Computed values

S2Se2SnV in P3m1, +1.6% equibiaxial strain in (0001), other strain components zero / rev-vdW-DF2 / net magnetic moment: 0.2 μB/atom
WC-type VN in P-6m2 / GFN1-xTB (tight binding) / energy relative to the rocksalt structure: 130.3 meV/atom
GaSi3Zr2 in C2/m / PET-OMat-S (machine-learned potential) / formation energy: -0.6 eV/atom
NbO4Ti in P-4m2, at 6 gigapascals / PW91 / calculated band gap: 0.0 eV
MgPbS2 in Pmmn, under uniaxial strain of +2% in the [100] direction / MACE-MPA-0 (machine-learned potential) / volume: 23 Å³/atom
Ga2PdPt in P4/mmm / PET-OMat-S (machine-learned potential) (remark: without LO-TO splitting) / highest zone-center phonon frequency: 184 cm-1
Ge2O8SiSn in P2/m / RPBE (remark: doubtful: it includes the strain energy of another functional's geometry) / formation energy: -1.5 eV/atom
FeNiO6Ti2 in R3 / PBE / largest spin moment on one atom: 3.663 μB